First-principles data

Task: estimate the r2SCAN+rVV10 result for a surface Hf atom (bonded to 5 O, and to N of the adsorbate; 1.1 Å below the adsorbate-free surface's top heavy atom) beside the adsorbed product of the step Hf(NMe2)3* → Hf(NMe2)2* + NMe2* (earlier: Hf(NMe2)4 dissociates at its bond to NMe2) on pristine (-111) facet of m-HfO2 (coverage 0.76 × 10¹⁴ cm⁻²) (remark: the product may have lower forms).
Answer: shortest Hf–O bond 2.03 Å, distance from Hf to its farthest bonded O neighbor 2.23 Å and Hf–N(ads) bond length 2.14 Å

Task: estimate the HSE06 result for Sn on Ga's site next to interstitial N in wurtzite GaN (P63mc) (in its lowest form at each charge) (remark: the pair may not be bound; not checked against measurements).
Answer: ΔE_form at ε_vol = -1.5% (hydrostatic), q = +1, EF at VBM 352 meV, ΔE_form at ε_vol = +1.5% (hydrostatic), q = +1, EF at VBM -340 meV, formation enthalpy change of the defect in charge state +1 with -2% equibiaxial strain in the (001) plane, Fermi energy at the valence-band edge 892 meV, formation enthalpy change of the defect in charge state +1 with +2% equibiaxial strain in the (001) plane, Fermi energy at the valence-band edge -715 meV, change in defect formation energy at -1% strain under uniaxial stress along [100] for charge state +1, most favorable orientation, Fermi level at the VBM 114 meV and change in defect formation energy at +1% strain under uniaxial stress along [100] for charge state +1, most favorable orientation, Fermi level at the VBM -180 meV

Q: What does ωB97M-V//r2SCAN+rVV10 give for the reaction Al* + 3 F* + CH4(g) → Al vacancy + AlF2(CH3)(g) + HF(g) at a top Al atom (originally bonded to 6 F) on sixfold-coordinated site on the α-AlF3 (01-12) surface (1.92 nm² surface cell) (remark: r2SCAN+rVV10 missed its lab check on which materials etch)?
A: The overall reaction energy, normalised to the number of atoms removed is 7.21 eV.

Q: What does r2SCAN+rVV10 give for the ligand transfer F* + AlH(CH3)2 → H* + AlF(CH3)2, which hands H to a top Zr atom (originally bonded to 5 F and 3 O) on surface-fluorinated monoclinic ZrO2(-111) (F coverage: 18.0 atoms/nm²) (1.33 nm² surface cell) (remark: the starting site has a lower form; the surface is metastable, as it has a lower form)?
A: The ΔZPE of adsorption before reaction is 0.11 eV.